CoAl<sub>4</sub>B<sub>2</sub>O<sub>10</sub> (P2<sub>1</sub>/c)
functional: r2SCAN+U
rms displacement along one axis at 0 K (Co): 0.038 Å
rms displacement along one axis at 0 K (Al): 0.042 Å
rms displacement along one axis at 0 K (B): 0.048 Å
rms displacement along one axis at 0 K (O): 0.048 Å

TlGeI3 (Pnma)
functional: r2SCAN+rVV10
rms displacement along one axis at 0 K (Tl): 0.053 Å
rms displacement along one axis at 0 K (Ge): 0.055 Å
rms displacement along one axis at 0 K (I): 0.048 Å

Mn2Hf3S8 (C2/m)
functional: r²SCAN
rms displacement along one axis at 0 K (Mn): 0.050 Å
rms displacement along one axis at 0 K (Hf): 0.034 Å
rms displacement along one axis at 0 K (S): 0.051 Å

Mg<sub>4</sub>B<sub>6</sub>O<sub>12</sub>S (I-43m)
functional: r²SCAN
rms displacement along one axis at 0 K (Mg): 0.051 Å
rms displacement along one axis at 0 K (B): 0.049 Å
rms displacement along one axis at 0 K (O): 0.051 Å
rms displacement along one axis at 0 K (S): 0.050 Å

FeIn(BO<sub>3</sub>)<sub>2</sub> (R-3)
functional: r2SCAN+U
rms displacement along one axis at 0 K (Fe): 0.038 Å
rms displacement along one axis at 0 K (In): 0.032 Å
rms displacement along one axis at 0 K (B): 0.050 Å
rms displacement along one axis at 0 K (O): 0.053 Å

CaMg<sub>14</sub>NiO<sub>16</sub> (Pmmm)
functional: r2SCAN+U
rms displacement along one axis at 0 K (Ca): 0.039 Å
rms displacement along one axis at 0 K (Mg): 0.048 Å
rms displacement along one axis at 0 K (Ni): 0.037 Å
rms displacement along one axis at 0 K (O): 0.052 Å

Ba5SrTe6 (C2/m)
functional: r2SCAN+rVV10
rms displacement along one axis at 0 K (Ba): 0.042 Å
rms displacement along one axis at 0 K (Sr): 0.047 Å
rms displacement along one axis at 0 K (Te): 0.042 Å

HfV<sub>2</sub>Ga<sub>4</sub> (I4/mmm)
functional: r²SCAN
rms displacement along one axis at 0 K (Hf): 0.031 Å
rms displacement along one axis at 0 K (V): 0.039 Å
rms displacement along one axis at 0 K (Ga): 0.040 Å

Y<sub>6</sub>WO<sub>12</sub> (R-3)
functional: r²SCAN
rms displacement along one axis at 0 K (Y): 0.035 Å
rms displacement along one axis at 0 K (W): 0.026 Å
rms displacement along one axis at 0 K (O): 0.055 Å

RbGaH2 (Pnma)
functional: r²SCAN
rms displacement along one axis at 0 K (Rb): 0.056 Å
rms displacement along one axis at 0 K (Ga): 0.049 Å
rms displacement along one axis at 0 K (H): 0.157 Å

Lu<sub>6</sub>UO<sub>12</sub> (R-3)
functional: r²SCAN
rms displacement along one axis at 0 K (Lu): 0.030 Å
rms displacement along one axis at 0 K (U): 0.024 Å
rms displacement along one axis at 0 K (O): 0.056 Å

SmMgIn (P-62m)
functional: r²SCAN
rms displacement along one axis at 0 K (Sm): 0.037 Å
rms displacement along one axis at 0 K (Mg): 0.061 Å
rms displacement along one axis at 0 K (In): 0.040 Å

MgBeS<sub>2</sub> (I-42d)
functional: r²SCAN
rms displacement along one axis at 0 K (Mg): 0.058 Å
rms displacement along one axis at 0 K (Be): 0.069 Å
rms displacement along one axis at 0 K (S): 0.050 Å

BiNi<sub>2</sub>FeO<sub>6</sub> (R3)
functional: r2SCAN+U
rms displacement along one axis at 0 K (Bi): 0.026 Å
rms displacement along one axis at 0 K (Ni): 0.038 Å
rms displacement along one axis at 0 K (Fe): 0.039 Å
rms displacement along one axis at 0 K (O): 0.053 Å

MgCo<sub>6</sub>P<sub>4</sub> (P-6m2)
functional: r²SCAN
rms displacement along one axis at 0 K (Mg): 0.056 Å
rms displacement along one axis at 0 K (Co): 0.038 Å
rms displacement along one axis at 0 K (P): 0.042 Å

Cs<sub>2</sub>Li<sub>3</sub>I<sub>5</sub> (C2/m)
functional: r2SCAN+rVV10
rms displacement along one axis at 0 K (Cs): 0.053 Å
rms displacement along one axis at 0 K (Li): 0.114 Å
rms displacement along one axis at 0 K (I): 0.054 Å

mullite-type Bi<sub>2</sub>Ga<sub>2</sub>Al<sub>2</sub>O<sub>9</sub>
functional: r²SCAN
rms displacement along one axis at 0 K (Bi): 0.031 Å
rms displacement along one axis at 0 K (Ga): 0.036 Å
rms displacement along one axis at 0 K (Al): 0.042 Å
rms displacement along one axis at 0 K (O): 0.055 Å

Ba<sub>3</sub>Si<sub>6</sub>O<sub>12</sub>N<sub>2</sub> (P-3)
functional: r²SCAN
rms displacement along one axis at 0 K (Ba): 0.039 Å
rms displacement along one axis at 0 K (Si): 0.041 Å
rms displacement along one axis at 0 K (O): 0.058 Å
rms displacement along one axis at 0 K (N): 0.051 Å

MnCr<sub>2</sub>Se<sub>3</sub>S (Cm)
functional: r²SCAN
rms displacement along one axis at 0 K (Mn): 0.050 Å
rms displacement along one axis at 0 K (Cr): 0.042 Å
rms displacement along one axis at 0 K (Se): 0.040 Å
rms displacement along one axis at 0 K (S): 0.049 Å

NaBeAs (P6<sub>3</sub>/mmc)
functional: r²SCAN
rms displacement along one axis at 0 K (Na): 0.072 Å
rms displacement along one axis at 0 K (Be): 0.068 Å
rms displacement along one axis at 0 K (As): 0.043 Å

BaAl<sub>2</sub>S<sub>4</sub> (I422)
functional: r2SCAN+rVV10
rms displacement along one axis at 0 K (Ba): 0.042 Å
rms displacement along one axis at 0 K (Al): 0.053 Å
rms displacement along one axis at 0 K (S): 0.055 Å

α-Co<sub>2</sub>P<sub>2</sub>O<sub>7</sub>
functional: r2SCAN+U
rms displacement along one axis at 0 K (Co): 0.042 Å
rms displacement along one axis at 0 K (P): 0.039 Å
rms displacement along one axis at 0 K (O): 0.057 Å

Ra<sub>2</sub>ScO<sub>3</sub>F (I4mm)
functional: r²SCAN
rms displacement along one axis at 0 K (Ra): 0.032 Å
rms displacement along one axis at 0 K (Sc): 0.040 Å
rms displacement along one axis at 0 K (O): 0.062 Å
rms displacement along one axis at 0 K (F): 0.071 Å

Ca2Fe2O7 (Imma)
functional: r2SCAN+U
rms displacement along one axis at 0 K (Ca): 0.052 Å
rms displacement along one axis at 0 K (Fe): 0.036 Å
rms displacement along one axis at 0 K (O): 0.057 Å